First-principles data

[r2SCAN with a full core hole] In-Ga-Zn oxide (amorphous, 2:3:1 metal atomic ratio), O atom (of a hydroxyl; neighbours Ga at 1.88 Å (which has 4 O), In at 2.22 Å (5 O); H at 0.978 Å; 0.98 Å from the defect) at interstitial H (charge +1; as a hydroxyl; nearest metals Ga at 2.3 Å, Zn at 2.5 Å, In at 2.6 Å, Ga at 3.0 Å and In at 3.2 Å) (remark: such values missed their lab check; a learned potential made the glass): O K-edge XANES onset shift (same atom, with defect minus without) = 1.84 eV, centre-of-gravity shift of the O K-edge absorption spectrum with respect to the same atom in the defect-free cell = 0.42 eV
[DD-PBE0 on HSE06 geometries] monoclinic ZrO2 [P21/c], pair made of a lanthanum dopant on a zirconium site and a titanium dopant on a zirconium site (LaZr–TiZr), charge -2, spin 1/2, about C1 symmetry, nucleus: Ti with 7 O at 1.92 to 2.66 Å, part of the defect and with the most spin (remark: not checked against measurements): CQ(⁴⁷Ti) = -55.1 MHz
[PBEsol on HSE06 geometries] 4H-SiC, pair made of a vanadium dopant on a silicon site and an interstitial fluorine atom, 4H polytype, charge -2, spin 1, on the hexagonal site of Si, about Cs symmetry, nucleus: Si with 4 C at 1.84 to 1.89 Å, 3.08 Å from the atom with the most spin, mean of 3 alike (remark: the isotropic part lacks core polarization): isotropic part of the ²⁹Si hyperfine tensor = -19.7 MHz, ²⁹Si dipolar hyperfine coupling T (A∥ = a_iso + 2T) = -0.77 MHz
[DFT-r2SCAN] Pt [Fm-3m], As substituting for Pt at an intrinsic stacking fault (ISF) on (111) (remark: not checked against measurements; a lower structure may be missing): segregation energy at the site closest to the fault plane (negative = bound) = -0.177 eV
[DFT-HSE06] diamond cubic Si [Fd-3m], Au on Si's site next to interstitial Cr, charge -1, spin 2, about Cs symmetry, nucleus: Cr with 9 Si at 2.48 to 2.80 Å and 1 Au at 2.59 Å, part of the defect and with the most spin (remark: transition-metal guests' couplings missed their lab check; sensitive to the k-mesh; rough, as it's sensitive to the k-mesh; the orbital term is left out, and may be large): A_iso(⁵³Cr) = 11.8 MHz, axial part (A∥ − A_iso)/2 of the ⁵³Cr hyperfine tensor = -1.25 MHz
[RPBE ΔSCF on r2SCAN+rVV10 geometries] bare W(110), surface W atom (bonded to 10 W, and to Ti of the adsorbate; level with the adsorbate-free surface's top heavy atom; one of 2 alike) beside the adsorbed product of the step TiCl2* → TiCl* + Cl* (earlier: TiCl4 dissociates at its bond to Cl, then the fragment gives Cl to the face), coverage 0.88 per nm² (remark: its lab check passed, but had no case like this; the product may have lower forms): W 4f7/2 BE (vs. EF, one-point calibration to experiment) = 30.92 eV, W 4f7/2 binding energy shift relative to the substrate peak = -0.47 eV
[HSE06 ΔSCF on r2SCAN+rVV10 geometries] pristine Si0.5Ge0.5(100) with buckled dimers in a p(2×2) arrangement, C atom (bonded to 2 F and C, and to Si of the surface) of intact adsorbed hexafluorobutadiene, θ = 0.82 nm⁻² (remark: not checked against measurements; one random arrangement of the alloy): BE(C 1s) − BE(C 1s, C bonded to 2 F and C in C4F6 gas) = -2.61 eV
[B3LYP-D4/C-PCM] W-N scission by HF at an oxidized W nitride surface (aqueous, cluster model WO2(OH)-NHWO2OH), 3 additional explicit water molecules, 1 M etchant, pathway in which the metal first binds the incoming group (remark: this method missed its lab check; the metal has fewer neighbors than in many solids, so may react far more easily than its film; the metal may hold too few waters; ωB97M-V's barriers on metals are below measured ones; forms with a further bridge, which can be much lower, were left out): free energy rise between the two structures that determine the ωB97M-V barrier (25 °C) = 16.5 kJ mol⁻¹
[ωB97M-V//r2SCAN+rVV10] clean GaN(10-10), reaction PH3(g) → PH2* + H* (dissociative adsorption; PH2 goes to the Ga atom and H to the N atom) at two top atoms that face each other across a trough (bare Ga and bare N), 1.32 nm² cell (remark: r2SCAN+rVV10 missed its lab check on barriers): activation energy from the adsorbed state = 0.38 eV, apparent barrier referenced to separated reactants = -0.61 eV, backward reaction barrier = 1.28 eV
[RPBE] Al diffusion along the Σ13 (510)[001] symmetric tilt grain boundary in fcc Cu (remark: the same calculation in r2SCAN missed its lab check): migration barrier of the Al_Cu–V_Cu complex in the [001] direction = 0.61 eV, migration barrier of the Al_Cu–V_Cu complex in the [1-50] direction = 1.27 eV, aluminum interstitial or interstitialcy migration barrier in the [001] direction = 0.33 eV
[DFT-r2SCAN] AlN, pair made of a hafnium dopant on an aluminum site and an interstitial hydrogen atom (Hf_Al–H_i), charge 0, Cs symmetry, local vibrational mode: the 3rd highest of 3: fractional contribution of the defect's hydrogen atom to the kinetic energy of the mode = 0.94, angle between the c axis and the displacement of the defect H atom = 14 degrees
[r2SCAN+rVV10] H-adatom-decorated Hf_Mo in isolated 1L 2H-MoSe2 (remark: the same atoms are lower as another defect; such values missed their lab check): (-1/0) acceptor level above the valence band = 0.57 eV, (-1/0) acceptor level below the conduction band = 1.00 eV, CTL (0/-1) w.r.t. vacuum = -5.01 eV
[r2SCAN+rVV10] isolated In adatom on the bare TiC(100) surface: d_min(adatom–C) at the lowest-energy adsorption site = 2.33 Å, perpendicular height over the clean surface's highest atom, in the most favorable site = 2.42 Å, net Bader charge at the lowest-energy adsorption site = 0.45 e, magnitude of the Hirshfeld atomic spin population N↑ − N↓ of the adatom at the minimum-energy site = 0.00 μ_B
[DFT-r2SCAN] In-Zn-O in the amorphous phase (In:Zn at. ratio 2:1), In atom (bonded to 6 O; 3.66 Å from the defect) at interstitial H (charge -1; as a hydroxyl; nearest metals Zn at 2.5 Å, In at 2.5 Å, Zn at 2.5 Å, In at 2.9 Å and Zn at 3.1 Å) (remark: such values missed their lab check, which had only other elements; a learned potential made the glass; it may ionize in a larger cell; metals trap two of the electrons, and in HSE06 such forms are almost never as stable as charge +1): ¹¹⁵In nuclear quadrupole coupling constant (C_Q) = 182 MHz, electric field gradient asymmetry parameter = 0.05
[ωB97X-D3(BJ)] the gas-phase insertion SiH2I2 + SiF2 → SiH2ISiF2I: ΔS‡ (298 K, 1 bar, singlet path, vs. separated reactants) = -164.0 J/(mol K), ΔZPVE from the separated reactants to the singlet TS = 4.0 kJ mol⁻¹
[TASK] carbon interstitial near the interface of nitrided SiO2 on polar 4H-SiC surfaces, 0.6 Å into the amorphous SiO2 from interface 2, the C face, (000-1), of 4H-SiC against nitrided SiO2, bonded to 1 C + 3 Si at charge +2, bonded to 1 C + 2 Si at charge -4 (remark: one site in one model; includes a wider rearrangement of the stack; the defect moves or rebonds away from this site; its depth differs with its charge; the same calculation in HSE06 missed its lab check): U_eff (q = 0) = 3.09 eV
[DFT-r2SCAN] IrO2 [P42/mnm], (110) surface, rutile-type, Ir atom 1.25 Å beneath the top atom of a 15.9 Å slab with two oxygen-terminated surfaces, cut across a 0.74 Å interlayer gap, geometry optimized in the 1×1 cell (remark: may be of another magnetic state): vertical shift from the bulk lattice site (positive towards the vacuum) = -0.05 Å, displacement parallel to the surface from the ideal bulk site = 0.00 Å, net Bader charge = 1.63 e, minimum Ir-O distance = 1.915 Å
[harmonic transition-state theory on optB88-vdW//rev-vdW-DF2] dissociation of adsorbed CH3C(CH)O into adsorbed CH3CCH and O on the Co/Si-terminated CoSi2(110) surface (remark: the same calculation in rev-vdW-DF2 missed its lab check on barriers): log10 of the forward rate constant in s⁻¹ at 200 °C = 7.7, log10 of the forward rate constant in s⁻¹ at 300 °C = 8.6, log10 of the forward rate constant in s⁻¹ at 400 °C = 9.2, common logarithm of the rate constant of the back reaction in s⁻¹ per site, at 300 °C and unit coverages = -1.2
[DFT-PBEsol] tetragonal P42/nmc HfO2 with La substituting 6.25% of the cation sites and charge-compensating vacancies on 1.56% of the O sites, coherent with the (001) plane of the polar phase at 0% biaxial strain, in its own most stable orientation, one SQS supercell (Hf30La2O63) (remark: the same calculation in r2SCAN+rVV10 missed its lab check; the tetragonal cell is distorted, and is tetragonal only on average): energy difference from the polar Pca2_1 film, E − E_film(Pca2_1) = 48.5 meV per formula unit
[rev-vdW-DF2] O2 adsorbed on Ru(0001) precovered with 9.8 CO per nm², 1.02 nm² cell: shortest interfacial O–Ru bond, adsorbate O to surface Ru = 1.97 Å, intramolecular O–O bond length of the adsorbed species = 1.45 Å
[LAK on r2SCAN geometries] am-Ga2O3, O atom (bonded to 3 Ga; 3.15 Å from the defect) at an O vacancy holding two H (charge 0; as two H on metals; the missing O was bonded to 3 Ga; nearest metals Ga at 1.9 Å, Ga at 2.2 Å, Ga at 2.6 Å, Ga at 2.7 Å and Ga at 2.9 Å) (remark: such values missed their lab check; a learned potential made the glass): ¹⁷O quadrupole coupling C_Q (eQV_zz/h) = 4.50 MHz
[DD-PBE0 on HSE06 geometries] anatase (TiO2), pair made of a fluorine dopant on an oxygen site and a magnesium dopant on a titanium site (FO–MgTi), charge 0, spin 1/2, about C2v symmetry, nucleus: Ti with 6 O at 1.84 to 2.07 Å, 2.07 Å from the atom with the most spin, mean of 2 alike (remark: this charge is never the stable one): ⁴⁷Ti isotropic hyperfine coupling constant = 3.05 MHz, ⁴⁷Ti anisotropic hyperfine coupling b (A∥ = a + 2b) = -0.18 MHz, CQ(⁴⁷Ti) = 16.2 MHz, net spin within the atom's Voronoi cell = -0.023 electrons
[PBEsol ΔSCF on r2SCAN geometries] amorphous SiO2 between W(110) electrodes with 1.8 more O per nm², W atom (bonded to 1 O at 2.02 Å and 10 W at 2.67 to 3.21 Å; bonded to the added O; 4.4 Å into the electrode from the electrode's other outer plane) at interstitial O (3.6 Å into the electrode from the electrode's outer plane) in a stack (remark: atoms' shifts narrowly missed their lab check; one small model of the interface; the stack has a lower, rebuilt form): Fermi-level-referenced W 4f7/2 binding energy (calibrated with one measured line) = 31.31 eV, W 4f XPS chemical shift from the mean line of the electrode interior in the defect-free stack = 0.16 eV, W 4f binding energy shift due to initial-state effects, relative to the line averaged over the electrode interior before the defect is introduced = 0.22 eV, final-state (FS) part of the tungsten 4f photoemission shift from the average line inside the electrode before the defect is introduced = -0.06 eV
[RPBE//rev-vdW-DF2] dissociation of adsorbed Al(CH3)2Cl into adsorbed Al(CH3)Cl and CH3 on Al-terminated Al3Ti(110) with 15.0 preadsorbed F atoms per nm², surface cell area 1.4 nm² (remark: the layer has a lower arrangement that the search missed; the barrier may be too high, as the path starts above the reactants' lowest state; the surface itself rearranges; the layer rearranges into a higher form than its reference, and a lower one may exist; may include a further rebuilding of the surface): Ea,app (from the gas-phase reactant) = 1.21 eV